Task: estimate the r²SCAN result for RuYB2 (space group Pnma, no. 62).
Answer: volume 12.4 Å³ per atom

Q: What does r²SCAN give for InSrAsO (space group P63mc, no. 186)?
A: The density is 5.25 g/cm³ and the cohesive energy is 4.16 eV/atom.